CuCrSbO6 in P42nm | r2SCAN+U | mass density 6.01 g/cm³ | energy relative to the most stable decomposition products 55 meV atom⁻¹
MnCoGa in No. 107 | DFT (r2SCAN) | mass density 7.94 g/cm³ | energy relative to the most stable decomposition products -6 meV atom⁻¹ | cohesive energy per atom 3.85 eV atom⁻¹ | total DOS at the Fermi energy 0.17 per eV per atom